According to DFT-r2SCAN, KNa₂PO₄ (space group P2₁/c) has a bulk elastic modulus of 43 GPa. At the DFT-r2SCAN level, chalcopyrite CuBSe2 (space group I-42d) shows a bulk elastic modulus of 98 GPa. At the DFT-r2SCAN level, Al₂Te₃ (space group Cmc2₁) shows a bulk elastic modulus of 27 GPa. According to r2SCAN+U, NiTcO₃ (space group R3̄) has a bulk elastic modulus of 190 GPa. According to DFT-r2SCAN, LuAlO3 (space group P63/mmc) has a bulk elastic modulus of 200 GPa. According to r2SCAN+rVV10, Au₂HgZn₂ (space group I4/mmm) has a bulk elastic modulus of 94 GPa. According to DFT-r2SCAN, NbNCl (space group Pmmn) has a bulk elastic modulus of 40 GPa. At the DFT-r2SCAN level, NiCrO₂ (space group P2₁/m) shows a bulk elastic modulus of 178 GPa.